silicon (110), monolayer hydrogen-terminated (one H per top Si atom), after 7.2 H per nm² are replaced by iodine, cell area 1.25 nm² by RPBE//r2SCAN+rVV10 (remark: a rebuilt layer, which a real surface needn't reach; r2SCAN+rVV10 missed its lab check on level shifts) => vacuum level offset between the modified and unmodified surfaces (modified minus unmodified), referenced to the bulk-like region of the slab 0.44 eV
diamond(100)-(2×1), with one H on each dimer atom, after replacing 11.9 H per nm² by Cl, cell area 1.01 nm² by rev-vdW-DF2//r2SCAN+rVV10 (remark: r2SCAN+rVV10 missed its lab check on level shifts) => vacuum level offset between the modified and unmodified surfaces (modified minus unmodified), referenced to the bulk-like region of the slab 2.25 eV
4H-SiC(000-1):H (1 ML H on the top C layer) after substitution of 12.2 H nm⁻² by Cl, cell area 0.98 nm² by r2SCAN+rVV10 (remark: a rebuilt layer, which a real surface needn't reach; on the hexagonally stacked one of this polytype's two terraces; this method missed its lab check on level shifts) => vacuum level offset between the modified and unmodified surfaces (modified minus unmodified), referenced to the bulk-like region of the slab 2.77 eV
β-Si₃N₄(0001) bearing 6.0 NH₂ and 6.0 NH per nm², following the adsorption of 5.3 HF per nm², cell area 1.50 nm² by rev-vdW-DF2//r2SCAN+rVV10 => vacuum level offset between the modified and unmodified surfaces (modified minus unmodified), referenced to the bulk-like region of the slab 0.44 eV
SrO-terminated tetragonal SrTiO₃(001), initially clean, with 2.5 HF nm⁻² adsorbed, cell area 1.21 nm² by RPBE//r2SCAN+rVV10 => vacuum level offset between the modified and unmodified surfaces (modified minus unmodified), referenced to the bulk-like region of the slab 1.57 eV
fully dehydroxylated, siloxane-bridged α-quartz SiO₂(0001) following uptake of 7.0 HBr/nm² on the clean surface, cell area 1.44 nm² by HSE06//r2SCAN+rVV10 (remark: a rebuilt layer, which a real surface needn't reach) => vacuum level offset between the modified and unmodified surfaces (modified minus unmodified), referenced to the bulk-like region of the slab -0.60 eV
GaN(10-10):NH₂,H (one NH₂ per top Ga, one H per top N) with 4.1 NH₂ nm⁻² → Cl, cell area 0.99 nm² by rev-vdW-DF2//r2SCAN+rVV10 => vacuum level offset between the modified and unmodified surfaces (modified minus unmodified), referenced to the bulk-like region of the slab 0.77 eV
pristine rutile SnO₂(110) after substitution of 2 F for each of 0.8 O/nm², cell area 1.29 nm² by HSE06//r2SCAN+rVV10 (remark: sensitive to the slab's thickness) => vacuum level offset between the modified and unmodified surfaces (modified minus unmodified), referenced to the bulk-like region of the slab 0.30 eV
Ge(100)-(2×1), with one H on each dimer atom, after adsorbing 6.3 O per nm², 1.28 nm² cell by HSE06//r2SCAN+rVV10 (remark: a rebuilt layer, which a real surface needn't reach; r2SCAN+rVV10 missed its lab check on level shifts) => vacuum level offset between the modified and unmodified surfaces (modified minus unmodified), referenced to the bulk-like region of the slab 0.80 eV